formula  system  method  remark  sphere-projected magnetic moment of the leaving fragment at 7.81 fs [μ_B]  sphere-projected magnetic moment of the leaving fragment at 16.73 fs [μ_B]  sphere-projected magnetic moment of the leaving fragment at 51.23 fs [μ_B]  sphere-projected magnetic moment of the leaving fragment at 67.73 fs [μ_B]  sphere-projected magnetic moment of the leaving fragment at 148.73 fs [μ_B]  sphere-projected magnetic moment of the leaving fragment at 282.23 fs [μ_B]
Si(100)-(2×1), with one H on each dimer atom, then modified (added HF: 2.5 per nm²)  recoil ejection of F from the surface, kick along the outward normal to the F atom, which has 1 F-Si bond to the surface and is outermost, 1.18 nm² cell at 0 K, one trajectory after a recoil of 5.077 eV, the departing fragment being the kicked atoms with any ligands that hung on them, less any that have broken away  r²SCAN molecular dynamics  may be off, as the trajectory didn't conserve energy well  0.00  0.00  0.00  0.00  0.05  0.08